First-principles data

| Compound | Space group | Case | Functional | Remark | Calculated band gap [eV] | measured |
|---|---|---|---|---|---|---|
| monoclinic HfTiS2Se2 | P2/m | on the lattice of HfZrS2Se2 | HSEsol | - | 0.9 | - |
| rhombohedral Hg5Be2Te7 | R-3m | - | BEEF-vdW | - | 0.0 | - |
| C34H44 | P-1 | - | DFT-LDA | - | 1.5 | - |
| rhombohedral V3Cr3RhGa | R3 | - | MGGAC | - | 0.0 | - |
| tetragonal HfRu2Cu | P4/mmm | at 12 GPa | DFT-LDA | - | 0.0 | - |
| cubic RhCoAl2 | Pm-3m | - | TASK | - | 0.0 | - |
| monoclinic Cu4AlInS6 | Cm | +2% uniaxial strain along [001] | r2SCAN+SOC | - | 0.0 | - |
| tetragonal Ba5SrLa2Sn8 | I4/mmm | - | r2SCAN meta-GGA | - | 0.0 | - |
| rhombohedral Cd5Pb2Se7 | R3m | - | DFT (PBEsol) | - | 0.7 | - |
| hexagonal aluminum diboride | P6/mmm | - | HSE12s | - | 0.0 | - |
| triclinic In2AlGaS4 | P1 | - | HSE06 hybrid DFT | - | 0.7 | - |
| Y2ScInN | P4/mmm | - | HSE06 hybrid DFT | - | 0.0 | - |
| triclinic Ta2WO8 | P1 | on the lattice of V2WO8 | HSE06 hybrid DFT | - | 1.5 | - |
| tetragonal cesium sodium scandium chloride | P4/mmm | P4/mmm order with 33% unlike pairs | r2SCANh | - | 2.8 | - |
| CrFe5Al2 | I4/mmm | - | PBEsol+DMFT | - | 0.0 | - |
| rhombohedral carbon diselenide | R-3c | at 1 GPa | HSE06+D3 | - | 2.8 | - |
| monoclinic RbInP | C2/m | - | MN12-SX | - | 0.7 | - |
| monoclinic Cs4MgCdSi2 | C2/m | - | r2SCAN+rVV10 | - | 0.4 | - |
| monoclinic Ni3Au2Ga2 | C2/m | on the lattice of Pd3Au2Ga2 | HSE06 hybrid DFT | - | 0.0 | - |
| monoclinic C16F8I2 | P21/c | at 6 GPa | HSE06+D3(BJ) | - | 2.6 | - |
| tetragonal Cs2CuAuCl2Br4 | I4/mmm | -2% uniaxial strain along [100] | r2SCAN meta-GGA | - | 0.5 | - |
| ZrNbV2Ge2 | P4mm | - | LDA+SOC | - | 0.0 | - |
| lacunar spinel Ti4GaS8 | - | - | HSE06 hybrid DFT | - | 0.0 | - |
| tetragonal SFMO | I4/m | - | HSE06 hybrid DFT | doubtful | 0.0 | band gap = 0 eV (tetragonal double perovskite, metallic, no gap) |